First-principles data

## CeAsS (100) surface (space group P4/nmm, tetragonal), thickness t = 3.9 Å
PBEsol results
net magnetic moment μ: 0.22 μ_B/atom

## L12 FeNi₃ (space group Pm-3m, cubic)
PBE results
net magnetic moment μ: 1.18 μ_B/atom
experimental value: saturation moment per atom = 1.2 μB (Cu3Au type, 0 K, ordered state)

## CoNiSi₂ (110) surface (space group Pmm2, orthorhombic), thickness t = 8.6 Å
PBE results
net magnetic moment μ: 0.00 μ_B/atom

## Mn₂PtNi₉ (space group Cmmm, orthorhombic)
SCAN results
net magnetic moment μ: 1.18 μ_B/atom

## NiFe (space group P4/mmm, tetragonal)
LDA results
net magnetic moment μ: 1.49 μ_B/atom
experimental value: Fe0.5Ni0.5 (alloy, Fm-3m): saturation moment per atom = 1.56 μB (single crystal, 300 K, disordered, volume magnetization)

## Mn2CoNi (space group P4/mmm), (110) surface, 4.0 Å film
PW91 results
net magnetic moment μ: 2.18 μ_B/atom

## TiGaO₃ (space group R3c, rhombohedral)
PBEsol results
net magnetic moment μ: 0.20 μ_B/atom

## B2 CoFe (space group Pm-3m), (110) surface, 10.0 Å film
PBE results
net magnetic moment μ: 2.23 μ_B/atom

## bcc Fe
WC results
net magnetic moment μ: 2.21 μ_B/atom
experimental value: saturation moment per atom = 2.22 μB (ground state)

## LiTi₂S₄ (space group Fd-3m, cubic)
PBEsol results
remark: doubtful
net magnetic moment μ: 0.00 μ_B/atom

## MnSn₂ (101) surface (space group I4/mcm, tetragonal), thickness t = 10.3 Å
LDA results
net magnetic moment μ: 0.72 μ_B/atom

## FeNi2 (space group I4/mmm), (100) surface, 5.0 Å film
PBE results
net magnetic moment μ: 1.42 μ_B/atom

## L12 Ni₃Pt (space group Pm-3m, cubic)
PBEsol results
net magnetic moment μ: 0.59 μ_B/atom
experimental value: saturation moment per atom = 0.38 μB (Cu3Au type (L1_2), ordered, annealed, ordered; extrapolated to 0 K)

## Co, (0001) film, about 14 Å thick
r2SCAN results
net magnetic moment μ: 1.81 μ_B/atom

## EuAl₃Ga (space group I4mm, tetragonal)
PBE results
net magnetic moment μ: 1.39 μ_B/atom

## FeB (001) surface (space group Pnma, orthorhombic), thickness t = 7.9 Å
PBE results
net magnetic moment μ: 0.80 μ_B/atom

## MnAs (100) surface (space group Pnma, orthorhombic), thickness t = 10.8 Å
PBEsol results
net magnetic moment μ: 1.21 μ_B/atom

## BaCuCoAs₂ (100) surface (space group I-4m2, tetragonal), thickness t = 8.3 Å
PW91 results
net magnetic moment μ: 0.17 μ_B/atom

## Cr2SeTe (space group P4mm)
rev-vdW-DF2 results
net magnetic moment μ: 0.16 μ_B/atom

## FeCoPd₂ (110) surface (space group Pmmm, orthorhombic), thickness t = 6.6 Å
PW91 results
net magnetic moment μ: 1.45 μ_B/atom

## Ru₂CoSn (110) surface (space group Fm-3m, cubic), thickness t = 6.5 Å
PBE results
net magnetic moment μ: 0.50 μ_B/atom

## MnCuZn₂ (110) surface (space group P4/mmm, tetragonal), thickness t = 3.8 Å
LDA results
net magnetic moment μ: 0.94 μ_B/atom

## Ru₂FePb (110) surface (space group Fm-3m, cubic), thickness t = 11.0 Å
PBE results
net magnetic moment μ: 0.99 μ_B/atom

## L21 MnNi₂Al
LDA results
net magnetic moment μ: 0.98 μ_B/atom

## FeNiB (010) surface (space group Ima2, orthorhombic), thickness t = 7.5 Å
LDA results
net magnetic moment μ: 0.78 μ_B/atom

## CrI₂Cl, sheet
HSE06 results
net magnetic moment μ: 0.75 μ_B/atom

## PdNi3 (space group Pmmm), (110) surface, 6.2 Å film
PBEsol results
net magnetic moment μ: 0.65 μ_B/atom

## Fe₂B (101) surface (space group I4/mcm, tetragonal), thickness t = 8.0 Å
r2SCAN results
net magnetic moment μ: 1.59 μ_B/atom

## RbGdSe2 (space group R-3m)
PBEsol results
net magnetic moment μ: 1.75 μ_B/atom

## BiMnO₃ (space group R3c, rhombohedral)
PBEsol results
net magnetic moment μ: 0.80 μ_B/atom
experimental value: BiMnO3 (monoclinic perovskite, C2/c): saturation moment per atom = 0.72 μB

## Fe2Ni (space group Cmme), (110) surface, 4.6 Å film
r2SCAN results
net magnetic moment μ: 2.19 μ_B/atom

## CdMn₃Te₄ (10-10) surface (space group P-3m1, trigonal), thickness t = 3.7 Å
r2SCAN results
remark: not the ground state
net magnetic moment μ: 1.61 μ_B/atom